Nitrogen at an interstitial site in monoclinic hafnium oxide [No. 14] (N↑ − N↓ equivalent to 0 μB at q = +3 and 1 μB at q = +2) was studied in DFT-HSE06 (remark: the host also self-traps holes; such energies were too low in their lab check), where its vertical valence-band-to-defect transition energy, initial charge +3 equals 2.34 eV.

Within HISS, a defect pair of hydrogen at an interstitial site and tin incorporated on the gallium sublattice in IGZO [No. 10] (cation-ordered cell, M = 1 μB at charge +1, M = 0 μB at charge 0, metastable structure in charge state 0) (remark: one charge is never the lowest (negative U); the pair isn't bound at some charges; such values missed their lab check) is found to have a vertical photoionization energy for electron emission from charge state 0 of 2.44 eV and a vertical emission energy for recombination of a valence band hole with the defect in charge state 0 of 1.61 eV.

Interstitial C in β-Si3N4 [P63/m] (net spin 1 μB at charge +1 and 2 μB at charge 0, in a metastable form at charge 0) was studied in HISS (remark: such values missed their lab check), where its vertical photoionization energy for electron emission from charge state 0 equals 4.68 eV and its vertical emission energy for recombination of a valence band hole with the defect in charge state 0 equals 1.94 eV.

A defect pair of carbon at an interstitial site and a gallium substitutional in silicon (total spin moment of 1 μB in the 0 charge state and 0 μB in the -1 charge state, with a metastable structure in the -1 charge state) was studied in HISS (remark: such values missed their lab check), where its vertical photoionization energy for electron emission from charge state -1 equals 0.19 eV and its vertical emission energy for recombination of a valence band hole with the defect in charge state -1 equals 1.23 eV.

Within DFT-HSE06, osmium incorporated on the zirconium sublattice in m-zirconia (N↑ − N↓ equivalent to 1 μB at q = -1 and 0 μB at q = -2) (remark: such energies were too low in their lab check) is found to have a vertical photoionization energy for electron emission from charge state -2 of 2.00 eV.

Platinum at an interstitial site in quartz (silica) [No. 154] (N↑ − N↓ equivalent to 0 μB at q = 0 and 1 μB at q = -1) was studied in HISS (remark: one charge is never the lowest (negative U); such values missed their lab check), where its vertical photoionization energy for electron emission from charge state -1 equals 3.83 eV and its vertical emission energy for recombination of a valence band hole with the defect in charge state -1 equals 5.15 eV.

Within DFT-HSE06, a defect pair of hydrogen at an interstitial site and an oxygen vacancy in beta-gallium oxide (4-coordinate O site, mean O–Ga bond length 2.01 Å, spin-only moments 0 μB (charge +3) and 1 μB (charge +2), charge +2 in a higher-lying local minimum) (remark: one charge is never the lowest (negative U); the pair isn't bound at some charges; such energies were too low in their lab check) is found to have a vertical photoionization energy for electron emission from charge state +2 of 1.71 eV.

Molybdenum incorporated on the silicon sublattice in 4H-silicon carbide [No. 186] (at the k site of Si, total magnetic moment 2 μ_B for q = 0 and 3 μ_B for q = -1) was studied in DFT-r2SCAN (remark: the spin is unsure; one charge would lose its carrier to a band; such energies were too low in their lab check), where its vertical photoionization energy for electron emission from charge state -1 equals 0.17 eV and its vertical emission energy for recombination of a valence band hole with the defect in charge state -1 equals 2.44 eV.